Simulation summary

* α-cristobalite SiO2(101) with 4.9 single silanols per nm², band of the O-H stretch of weakly hydrogen-bonded OH bonded to Si (the higher in wavenumber of 2 such; one mode per cell) at the reacting site before the step O-HfBr3* + H → O-HfBr2* + HBr (earlier: HfBr4 binds at O-H and loses Br as HBr), 1.6 nm² cell: r2SCAN+rVV10 (remark: such values missed their lab check in r2SCAN+rVV10) harmonic wavenumber 3757 cm-1, harmonic wavenumber with D in place of H 2736 cm-1